DFT results

interfacial Si dangling bond with two Si and one Ge neighbours at HfO₂/SiO₂ on Si₀.₇₅Ge₀.₂₅(001) coherently strained to Si, 0.4 Å into the Si0.75Ge0.25 from interface 1, the upper (001) face of Si0.75Ge0.25 against SiO2, total charge 0, reaction: Si-H → bare Si + H in a nearby bond
functional: RPBE + transition-state theory with a kT/h prefactor
remark: one path at one site in one model; the products have a lower arrangement; the same calculation in HSE06 missed its lab check
base-10 logarithm of the reverse rate constant (s⁻¹) including zero-point energy at 125 °C: 8.0
base-10 logarithm of the reverse rate constant (s⁻¹) including zero-point energy at 400 °C: 10.2